Ti₃W [Immm]; TM; DOS near EF (about ±0.2 eV) 1.444 states/eV per atom; mean magnitude of the group velocity on the Fermi surface 2.573 10⁵ m/s
Mg₇In [P6̄m2]; BEEF-vdW; DOS near EF (about ±0.2 eV) 0.416 states/eV per atom
CaGe [Cmcm], +3% (001) biaxial strain; LDA; DOS near EF (about ±0.2 eV) 0.466 states/eV per atom; E(ε) − E(0) 14.29 meV atom⁻¹; mean in-plane normal stress in the tension-positive convention 3.084 GPa
ordered In₀.₅Ga₀.₅Sb [Pmm2]; HSE12s+SOC; DOS near EF (about ±0.2 eV) 0.342 states/eV per atom
W2IrCo [I4/mmm]; HSE12s; DOS near EF (about ±0.2 eV) 0.351 states/eV per atom; mean magnitude of the group velocity on the Fermi surface 8.526 10⁵ m/s; G_Hill 177.2 GPa; VRH Young's modulus 452.5 GPa; elastic tensor component C11 477.8 GPa; elastic tensor component C12 315.8 GPa
GeNb3C3Sn [Amm2]; r2SCAN; DOS near EF (about ±0.2 eV) 0.360 states/eV per atom; G_Hill 37.91 GPa; VRH Young's modulus 103.7 GPa; Poisson's ratio (Voigt–Reuss–Hill average) 0.368; longitudinal sound speed in the polycrystalline material 5.413 km s⁻¹; speed of sound (shear waves, polycrystal) 2.470 km s⁻¹
L21 VNi₂Ga; HSE12s; DOS near EF (about ±0.2 eV) 0.440 states/eV per atom; mean magnitude of the group velocity on the Fermi surface 4.713 10⁵ m/s
TaRu₂Co [P4/mmm]; TM; DOS near EF (about ±0.2 eV) 1.075 states/eV per atom; mean magnitude of the group velocity on the Fermi surface 3.930 10⁵ m/s
Y4AsS3 [I4/mmm]; PBEsol; DOS near EF (about ±0.2 eV) 0.396 states/eV per atom; G_Hill 53.25 GPa; VRH Young's modulus 135.1 GPa; elastic tensor component C11 239.9 GPa; elastic tensor component C12 26.11 GPa; elastic tensor component C13 25.36 GPa
VNb₂N₃ [Cm], lattice fixed to that of TaNb₂N₃; PBEsol; DOS near EF (about ±0.2 eV) 0.165 states/eV per atom
YZrNb₂Ge₂ [P4mm]; optB86b-vdW; DOS near EF (about ±0.2 eV) 0.749 states/eV per atom
Cd3Ga2 [P-3m1]; AM05; DOS near EF (about ±0.2 eV) 0.314 states/eV per atom
vanadium monohydride (VH) [Cccm]; WC; DOS near EF (about ±0.2 eV) 0.350 states/eV per atom; mean magnitude of the group velocity on the Fermi surface 4.104 10⁵ m/s
SrCu₂O₃ [Cmmm]; PBEsol+SOC; DOS near EF (about ±0.2 eV) 0.312 states/eV per atom
CaAu₅ [F4̄3m]; PBEsol; DOS near EF (about ±0.2 eV) 0.325 states/eV per atom; ħω_p (directional average) 4.418 eV; ρ0λ averaged over transport directions 19.59 10⁻¹⁶ Ω m²
HfTiO [P3m1]; SCAN+rVV10; DOS near EF (about ±0.2 eV) 0.270 states/eV per atom; mean magnitude of the group velocity on the Fermi surface 5.387 10⁵ m/s
Nb₂Ta₂CN₃ [Pm]; r2SCAN; DOS near EF (about ±0.2 eV) 0.406 states/eV per atom
ordered Rb₀.₅Cs₀.₅O₃ [Cmmm]; HSE03; DOS near EF (about ±0.2 eV) 0.985 states/eV per atom
Nb5CN4 [P-6m2]; SCAN; DOS near EF (about ±0.2 eV) 0.295 states/eV per atom
NiAu₂CuSn₂ [Immm], at a pressure of 16 GPa; HSE06; DOS near EF (about ±0.2 eV) 0.283 states/eV per atom
Cu₂Sn₂AsBiSb₂ [C2]; LDA (remark: doubtful: it relaxed to a cell whose proportions differ from the given one's by over 8%); DOS near EF (about ±0.2 eV) 0.414 states/eV per atom
AlB₃N₃As [R3m]; HSE06; DOS near EF (about ±0.2 eV) 0.086 states/eV per atom
TaNbGe [I4mm], lattice fixed to that of TaNbSn; SOGGA; DOS near EF (about ±0.2 eV) 0.534 states/eV per atom; mean magnitude of the group velocity on the Fermi surface 4.605 10⁵ m/s
Sc₃PdGa₂ [P4/mmm]; mBEEF; DOS near EF (about ±0.2 eV) 0.409 states/eV per atom